DFT results

## tetragonal Na3SbS4 (space group P-421c)
r2SCAN meta-GGA results
calculated VBM–CBM gap: 2.43 eV

## tetragonal ordered Mg<sub>0.5</sub>Zn<sub>0.5</sub>Sc (1 1 0) (space group P4mm), film thickness 6.6 Å
AM05 results
work function φ: 2.59 eV

## monoclinic Ca<sub>2</sub>NbN<sub>3</sub> (space group C2/c)
SevenNet-0 (machine-learned potential) results
volume per atom: 15.8 Å³ per atom

## monoclinic WReS<sub>4</sub> (space group Cm)
MS-PBEl results
remark: doubtful: it includes the strain energy of another functional's geometry
E<sub>f</sub>: -0.40 eV atom⁻¹

## trigonal Bi<sub>4</sub>Sb<sub>2</sub>Se<sub>3</sub>Te<sub>6</sub> (space group P3m1), neutral Se<sub>Te</sub> defect (site 3 of 6), 60-atom supercell
rev-vdW-DF2 results
calculated largest energy gap near the Fermi level: 0.221 eV
calculated ε(lowest unoccupied) − ε(highest occupied): 0.221 eV

## hexagonal SnMoTe<sub>4</sub> (space group P-6m2), neutral V<sub>Sn</sub> defect, 24-atom supercell, referenced to the pure elements
rVV10 results
remark: doubtful
energy of formation: 0.28 eV

## cubic BaCuAs (0 0 1) (space group P2<sub>1</sub>3), film thickness 16.5 Å
AM05 results
conduction band minimum below the vacuum level: 1.64 eV

## In3NAsSb (space group Imm2), Al substituting for In (site 1 of 3), 1 in 15
AM05 results
remark: doubtful: it includes the strain energy of another functional's geometry
ΔE<sub>sub</sub>: -0.85 eV

## tetragonal CsNaSe (space group P4/nmm), neutral Se<sub>i</sub> defect, 24-atom supercell, referenced to the pure elements
HSE06 hybrid DFT results
remark: doubtful: it includes the strain energy of another functional's geometry
energy of formation: 0.58 eV

## Ti<sub>3</sub>TaMn<sub>2</sub>, (101) slab, ~11 Å thick, indexed on the ordered crystal's axes, outermost Mn replaced by Cu
r2SCAN meta-GGA results
D(E) averaged from about 0.2 eV below to about 0.2 eV above E<sub>F</sub>: 0.930 states/eV per atom

## AuSn<sub>4</sub>, (010) slab, about 12 Å thick, with antimony in place of the outermost tin
SOGGA results
remark: doubtful
D(E) averaged from about 0.2 eV below to about 0.2 eV above E<sub>F</sub>: 0.674 states/eV per atom

## Sr8Zn6SF27 (space group P-6)
r2SCAN+rVV10 results
highest spin moment of any atom: 0.584 Bohr magnetons

## cubic ScHfIrCo (space group F-43m)
DFT (PBEsol) results
remark: without LO-TO splitting
highest-frequency Γ mode without LO–TO splitting: 255 1/cm

## cubic MnAl (space group Pm-3m), Mo<sub>Mn</sub> defect, substituted fraction x = 1/16
DFT (PBEsol) results
D(E) averaged from about 0.4 eV below to about 0.4 eV above E<sub>F</sub>: 0.926 states/eV per atom
spin polarization P close to the Fermi level: -69.43 %
net spin magnetization integrated over the cell: 29.92 Bohr magnetons
highest spin moment of any atom: 2.175 Bohr magnetons

## tetragonal Nb<sub>2</sub>MoGa<sub>2</sub> (1 0 1) (space group P4/mbm), film thickness 7.8 Å
HISS results
remark: doubtful: it includes the strain energy of another functional's geometry
surface energy per unit area: 2.67 J m-2

## tetragonal Fe<sub>2</sub>Ir<sub>4</sub>GaAl (space group P4/mmm)
DFT (PBEsol) results
unit cell dimension a: 4.228 Å
lattice parameter c: 5.980 Å

## triclinic RuP<sub>3</sub> (space group P-1)
DFT (PBEsol) results
calculated VBM–CBM gap: 0.99 eV

## hexagonal ZrAuZn<sub>4</sub> (space group P6/mmm), Nb<sub>Zr</sub> defect, substituted fraction x = 1/6
r2SCAN meta-GGA results
unit cell dimension a: 4.284 Å
lattice parameter c: 5.980 Å
average distance from the dopant site to its 14 nearest neighbors: 2.893 Å
relative change in volume per atom: -0.799 %

## cubic Y<sub>2</sub>IrNi (space group Fm-3m), neutral V<sub>Y</sub> defect, 32-atom supercell, referenced to the pure elements
r2SCAN meta-GGA results
energy of formation: 3.26 eV

## trigonal CoRe<sub>2</sub>O<sub>8</sub> (space group P-3), neutral V<sub>Re</sub> defect, 33-atom supercell
r2SCAN+rVV10 results
mean outward displacement of first-shell atoms from the defect site: -0.724 Å
displacement d<sub>max</sub> of the most displaced host atom: 2.200 Å

## CuAu-ordered CuInS<sub>2</sub> (space group P-4m2), Pd<sub>In</sub> defect, substituted fraction x = 1/8
HSE06 hybrid DFT results
remark: doubtful: the moment doesn't fit the electron count, so bands are partly filled on this k-mesh
calculated largest energy gap near the Fermi level: 0.298 eV
calculated ε(lowest unoccupied) − ε(highest occupied): 0.000 eV
net spin magnetization integrated over the cell: 1.25 Bohr magnetons
highest spin moment of any atom: 0.754 Bohr magnetons
experiment: undoped CuInS2 (chalcopyrite, I-42d): band gap = 1.5 eV

## AuAlS2 (space group P2/c), (110) surface, 15.7 Å film
DFT (PBEsol) results
conduction band minimum below the vacuum level: 5.26 eV

## La3GaSi (space group P21/m)
HSEsol results
calculated VBM–CBM gap: 0.00 eV

## hexagonal AcAt<sub>3</sub> (0001) (space group P6<sub>3</sub>/m), film thickness 9.8 Å
r2SCAN meta-GGA results
ionization potential (IP): 5.88 eV

## Heusler ThAu<sub>2</sub>In (1 1 0), film thickness 12.5 Å
r2SCAN meta-GGA results
mean nearest-neighbor separation: 3.033 Å
slab thickness between the outermost nuclei: 10.46 Å
shortest interatomic distance d<sub>min</sub>: 2.978 Å

## orthorhombic ordered Hf<sub>0.5</sub>Ti<sub>0.5</sub>Te<sub>2</sub> (space group Imma)
r2SCAN-L results
D(E) averaged from about 0.4 eV below to about 0.4 eV above E<sub>F</sub>: 0.400 states/eV per atom

## cubic Rb<sub>2</sub>VMnF<sub>6</sub> (space group Fm-3m)
PBEsol+DMFT results
maximum long-time d-shell magnetic moment in the paramagnetic phase: 4.920 Bohr magnetons
instantaneous d-shell moment (maximum over sites): 4.928 Bohr magnetons

## orthorhombic PdPtNi<sub>4</sub>B<sub>2</sub> (space group Amm2)
PET-OMat-S (machine-learned potential) results
volume per atom: 10.6 Å³ per atom

## orthorhombic Rb<sub>2</sub>PdF<sub>3</sub>Cl (1 1 0) (space group Amm2), film thickness 8.9 Å
r2SCAN meta-GGA results
ionization potential (IP): 4.91 eV

## Be2Cu4SnGeS8 (space group C2)
SCAN0 results
calculated VBM–CBM gap: 2.86 eV

## Fe<sub>3</sub>Ir, (100) slab, ~8 Å thick ({0001} of the parent hexagonal lattice), outermost Fe replaced by Ru
DFT (PBEsol) results
mean nearest-neighbor separation: 2.479 Å
thickness between the outermost atoms: 6.151 Å
nearest-neighbor distance between a substituted site and the rest of the film: 2.493 Å

## monoclinic Cs<sub>2</sub>PuO<sub>2</sub>Cl<sub>4</sub> (0 0 1) (space group C2/m), film thickness 5.9 Å
HSE06 hybrid DFT results
calculated VBM–CBM gap: 2.92 eV